DFT results

am-InGaZnO4, O atom (bonded to 2 Ga and 1 Zn; 2.99 Å from the defect) at interstitial H (charge -1; as a hydroxyl; nearest metals Ga at 2.2 Å, Zn at 2.3 Å, Ga at 2.7 Å, Ga at 2.7 Å and In at 3.0 Å) / LAK on r2SCAN geometries (remark: such values missed their lab check; a learned potential made the glass; metals trap two of the electrons, and in HSE06 such forms are almost never as stable as charge +1) / ¹⁷O QCC (C_Q) 3.12 MHz
amorphous In-Zn-O with In:Zn = 5:1, O atom (bonded to 4 In; 2.92 Å from the defect) at an O vacancy holding two H (charge 0; as two H on metals; the missing O was bonded to 3 In; nearest metals In at 2.0 Å, In at 2.1 Å, In at 2.3 Å, In at 2.8 Å and In at 3.3 Å) / LAK on r2SCAN geometries (remark: such values missed their lab check; a learned potential made the glass; the sign means little, as η is near 1) / ¹⁷O QCC (C_Q) 1.05 MHz